Calculated properties

DFT (LDA) run on Pt4AgCuIn2 (space group P4/mmm), -4.5% strain along the [110] axis, no transverse cell relaxation finished: density of states N(E) averaged over approximately EF ± 0.2 eV = 0.232 states/eV per atom, elastic strain energy = 37.60 meV per atom, uniaxial stress (tension positive) = -18.58 GPa
DFT-PBE run on ordered Zr0.5Ti0.5SSe, isolated sheet finished: E_vac − E_VBM = 5.51 eV